{"compound": "Zr2TiTc2 intermetallic", "space_group": "No. 139", "method": "isotropic Eliashberg theory in r2SCAN", "Tc obtained from the isotropic Eliashberg equations with the r²SCAN functional [K]": 19.7}
{"compound": "NaCaYSe3", "space_group": "Imm2", "method": "r2SCAN+rVV10", "enthalpy of formation [eV/atom]": -2.09}
{"compound": "Ba3OSi", "space_group": "No. 148", "method": "HSE06", "mass per unit volume [g/cm3]": 4.48, "energy above the convex hull of competing phases [meV atom⁻¹]": 236}
{"compound": "barium bromide (BaBr2)", "space_group": "No. 174", "system": "temperature: 300", "method": "Boltzmann equation in r2SCAN+rVV10", "direction-averaged lattice thermal conductivity κL at 300 K from dispersion-corrected r2SCAN [W m⁻¹ K⁻¹]": 0.48, "κ_lat along the lowest-conductivity axis (T = 300 K, BTE, r²SCAN) [W m⁻¹ K⁻¹]": 0.45, "r2SCAN Boltzmann-transport lattice thermal conductivity anisotropy (highest/lowest direction) at 300 K": 1.15, "mean ratio of phonon line width to phonon frequency at 300 K (DFT-BTE, r2SCAN) [%]": 5.1, "relative coherence contribution to the lattice thermal conductivity at 300 K (BTE, r2SCAN) [%]": 49}